Sb2SSeI2 (Pm), sheet, 2 layers by PBEsol+D3(BJ) → m_h* (harmonic average over directions) 1.293 m_e
MgY2GeO6 (R-3) by r2SCAN+rVV10 → m_e* 2.41 m_e
intermetallic ZrIrRhIn (I-4m2), neutral Ir vacancy, periodic cell with 32 atoms by r2SCAN+D3(BJ)-ATM+SOC → electronic DOS in a window of about ±0.4 eV centered on the Fermi energy 0.343 states/eV per atom
ZrTiTe4 (P2/m), Ru substituting for Ti, 1 in 4 by rVV10 → electronic DOS in a window of about ±0.4 eV centered on the Fermi energy 0.453 states/eV per atom
intermetallic YSc2Al (P4mm), In dopant on an Al site, substitution level 1/8 by HSE03 → electronic DOS in a window of about ±0.4 eV centered on the Fermi energy 1.009 states/eV per atom
strontium zirconium tantalum oxide (Sr2ZrTaO6) (P-1), In dopant on a Ta site, substitution level 1/4 by TM → electronic DOS in a window of about ±0.4 eV centered on the Fermi energy 0.146 states/eV per atom
Sc3In2Al2N7 (R-3m), Zn substituting for In, 25% Zn by optPBE-vdW → net spin magnetisation per cell 0.947 μ_B, maximum site-projected spin moment 0.310 μ_B
BaCaCdPAs (Cmc21), (010) surface, 8.6 Å film by HSE12s → E_vac − E_VBM 2.52 eV
Ca4Sb2N (I4/mmm), (100) surface, 7.1 Å film by PBEsol → workfunction 3.40 eV
manganese gallium germanide (Mn2Ga2Ge) (P-3m1), neutral antisite Ge on the Mn sublattice, periodic cell with 30 atoms by PBEsol+DMFT → largest screened d-shell local moment in the paramagnetic phase 2.332 μ_B, max. d-shell μ_inst 2.845 μ_B
barium gold tin sulfide (BaAu2SnS4) (I222), O dopant on a S site, substitution level 1/16 by r2SCAN+D3(BJ) → theoretical largest spacing between adjacent energy levels near the Fermi level 1.290 eV, theoretical HOMO-LUMO gap 1.290 eV
intermetallic Ti3Ru8Al5 (I4mm), neutral Al vacancy (site 5 of 5), 32-atom cell, μ_i = μ_i(pure element) by PET-OMat-S (machine-learned potential) → formation energy E_f 4.35 eV
ScZrNi4Al2 (P-6m2), Ga substituting for Al, 25% Ga by r2SCAN (remark: doubtful: differences from other cells or methods may come from unequal k-meshes, smearings or other settings) → lattice parameter along the a axis 4.057 Å, cell parameter along the c axis 8.083 Å, avg. dopant–NN distance (6 neighbors) 2.436 Å
kotulskite (palladium monotelluride) (P6_3/mmc), W dopant on a Pd site, substitution level 1/16 by vdW-DF3-opt1 → substitution energy E_sub 2.15 eV
sodium strontium tin chloride (Na2SrSnCl6) (R3), neutral Na vacancy (site 1 of 2), periodic cell with 30 atoms by HSE06 → average outward breathing displacement of the defect's nearest neighbours 0.130 Å, maximum host-atom displacement Δr_max 0.372 Å
NaGaGeS4 (I-4), Fe dopant on a Ge site, substitution level 1/4 by HSE06 → theoretical largest spacing between adjacent energy levels near the Fermi level 1.243 eV, theoretical HOMO-LUMO gap 1.243 eV, net spin magnetisation per cell 4 μ_B, maximum site-projected spin moment 3.439 μ_B
Pb6S5Se (Pmmm), P dopant on a S site (site 3 of 3), substitution level 1/10 by N12 (remark: doubtful: it includes the strain energy of another functional's geometry) → substitution energy E_sub 1.83 eV
indium bismuth sulfide (InBiS2) (C2/m), (010) facet, 9.3 Å thick film by SevenNet-l3i5 (machine-learned potential) → surface energy per unit area 0.27 J m⁻²
strontium diiodide (R-3m), two-dimensional structure, 3-layer slab by GW (G0W0 from r2SCAN) → theoretical band-gap energy 6.46 eV
intermetallic Y3Tl (R-3m), Sn dopant on a Tl site, +0.75% (111) epitaxial strain, dopant fraction 1/9 by LDA → electronic DOS in a window of about ±0.4 eV centered on the Fermi energy 1.216 states/eV per atom
Ca4Al3GaAs4O4 (Cm) by PBEsol → theoretical band-gap energy 1.67 eV
YPb2SbO6 (C2/m), neutral Y-on-Sb antisite, 40-atom cell by r2SCAN → average outward breathing displacement of the defect's nearest neighbours 0.214 Å, maximum host-atom displacement Δr_max 0.445 Å
thallium potassium sulfide (TlKS) (Pnma) by TASK → m_h* (harmonic average over directions) 2.090 m_e, 50th-percentile optical transition energy 5.964 eV
Na5Cl4Br (C2/m), (110) facet, 11.4 Å thick film by LDA → E_vac − E_VBM 6.57 eV